At the LAK on r2SCAN geometries level, a Zn atom (bonded to 4 O; 3.75 Å from the defect) at an O vacancy holding one H (charge -1; as H on metal; the missing O was bonded to 2 In and 1 Ga; nearest metals Ga at 1.8 Å, In at 2.2 Å, In at 2.5 Å, Ga at 3.2 Å and In at 3.5 Å) in a-InGaZnO4 at a low density of 5.24 g/cm³ (remark: such values missed their lab check; a learned potential made the glass; metals trap two of the electrons, and in HSE06 such forms are almost never as stable as charge +1; includes a lasting rearrangement of the glass) shows a ⁶⁷Zn NMR quadrupolar coupling parameter C_Q of 26.7 MHz.